Computed values

According to WC, Co2PdSi2(100) surface (P4/mbm) (d_slab = 6.6 Å) has a density of electronic states g(E) within roughly 0.2 eV on either side of the Fermi level of 0.716 states/eV per atom, a spin polarization near the Fermi level of -12.47 % and a largest atomic spin magnetic moment of 0.795 μB.
At the HSE06 level, Ca3ZnAl3Sn2 (P-62m) shows a density of electronic states g(E) within roughly 0.2 eV on either side of the Fermi level of 0.304 states/eV per atom.